Zr9VO20 (P1); r²SCAN+U; net magnetic moment μ 0.0 Bohr magnetons per atom
tetragonal LiFe2F6 (P42nm); r²SCAN+U; net magnetic moment μ 0.0 Bohr magnetons per atom